CsRu4Ga2Sb2 (P4/mmm) by GGA-PBEsol → shear modulus 35 GPa, Young's modulus 87 GPa
Ba9Nb10O30 (P-1) by r²SCAN → shear modulus 104 GPa, Young's modulus 263 GPa
β-strontium cyanamide by r2SCAN+rVV10 → shear modulus 10 GPa, Young's modulus 28 GPa
Hf3Zn5 (R-3m) by r²SCAN → shear modulus 69 GPa, Young's modulus 174 GPa
YNi4Ge (P6222) by r²SCAN → shear modulus 68 GPa, Young's modulus 180 GPa
ordered Mg0.25Zn0.75Te (I-42m) by r2SCAN+rVV10 → shear modulus 21 GPa, Young's modulus 55 GPa
LiIn9SnSe4S12 (Pmm2) by r2SCAN+rVV10 → shear modulus 18 GPa, Young's modulus 49 GPa
ScPt6Bi2 (I4mm) by r²SCAN → shear modulus 43 GPa, Young's modulus 116 GPa
Zr3Ga (Pmma) by r²SCAN → shear modulus 46 GPa, Young's modulus 119 GPa
Ta2Te (P4/nmm) by r2SCAN+rVV10 → shear modulus 29 GPa, Young's modulus 77 GPa
Na2Ba4C12H7 (P3m1) by r2SCAN+rVV10 → shear modulus 56 GPa, Young's modulus 135 GPa
Sr2Ni9B (P6/mmm) by r²SCAN → shear modulus 61 GPa, Young's modulus 159 GPa